Formula, Symmetry, Case, Method, Remark, ΔV/V [%]
Cs2SrF4, "I4/mmm, #139", at 4 GPa, HSE06, -, -9.524
Sc4Au3In, R-3m, at 3 GPa, r²SCAN, -, -2.698
ScNiF6, R-3, at 3 GPa, r²SCAN, -, -9.295
ScInAl2N4, "P-4m2, #115", at 2.5 GPa, r²SCAN, -, -1.386
dry ice (carbon dioxide), -, at 2 GPa, HSE06+D3, doubtful: two programs disagree under rVV10, -14.40
ordered PtSe1.2Te0.8, "P3m1, #156", at 2 GPa, r²SCAN+D3(BJ), -, -3.408
Pb3SnS4, "R-3m, #166", at 8 GPa, r²SCAN, -, -10.52
HfZrSnS6, "R3, #146", at 2 GPa, r²SCAN+D3(BJ), -, -5.391
Ti2Co3NiAl6, "I4mm, #107", at 3 GPa, r²SCAN, -, -1.808
VIr2Zn, P4/mmm, at 8 GPa, r²SCAN, -, -2.990
ordered BeS0.5Se0.5, "I-42d, #122", at 15 GPa, r²SCAN, -, -12.43
wurtzite magnesium telluride, -, at 1 GPa, r²SCAN, -, -2.476